Simulation summary

Compound	Space group	Functional	Net magnetic moment [μB per atom]
Cr2PAs	P-6m2	RPBE	1.18
MnNbB₂	Amm2	PBEsol	0.41